Computed values

SiTeS [I2_12_12_1] by GGA-PBEsol → hole effective mass mh* harmonically averaged over directions 0.623 m_e, GH 14.96 GPa, E_VRH 36.52 GPa, highest Gamma-point phonon wavenumber of the calculated cell 499.8 cm⁻¹, energy of mixing ΔE_mix (reference states: SiS2 and SiTe2, both in space group I-42d) 32.29 meV/atom, ν (Hill average) 0.221